Computed values

## Na₃Li(CO₃)₂ (C2/m)
r2SCAN shifted to the HSE06 gap results
optical absorption edge at 1 μm⁻¹ (direct transitions only): 7.23 eV
calculated absorption onset energy minus bandgap: 0.94 eV
optical absorption edge at 10 μm⁻¹ (direct transitions only): 8.27 eV
absorption coefficient at 589 nm from direct transitions: 0.00 per μm
ideal PCE at 0.5 μm absorber thickness (direct transitions only): 0.0 %

## LaYFe₂Ge₄ (Pm)
r2SCAN meta-GGA results
plasma energy ħω_p: 2.27 eV
Fermi velocity vF (rms): 3.15 ×10⁵ m/s
interconnect figure of merit ρλ: 31.6 ×10⁻¹⁶ Ω m²
smallest intraband plasma frequency: 1.97 eV
ħω_p (max): 2.69 eV
product of resistivity and electron mean free path along the most favourable axis: 22.9 ×10⁻¹⁶ Ω m²